{"formula": "GaF3", "sg": "R-3c", "case": "on the lattice of AlF3", "xc": "DFT (PBE)", "total (electronic + ionic) dielectric constant": 6.7}